PBEsol on HSE06 geometries gives the divacancy in diamond-cubic Ge in Fd-3m, No. 227 (at the measured lattice, charge -3, spin 1/2, about C1 symmetry, nucleus: Ge with 4 Ge at 2.46 to 2.52 Å, 5.63 Å from the atom with the most spin) (remark: probably depends on the cell's size; sensitive to the k-mesh) a spin density integrated over the atom's Voronoi cell of 0.020 electrons.
DD-PBE0 on HSE06 geometries gives interstitial H next to interstitial H in monoclinic ZrO2 in P21/c (charge -1, spin 1/2, about C1 symmetry, nucleus: Zr with 7 O at 2.08 to 2.26 Å, 3.24 Å from the atom with the most spin) (remark: this charge is never the stable one) a spin density integrated over the atom's Voronoi cell of 0.134 electrons.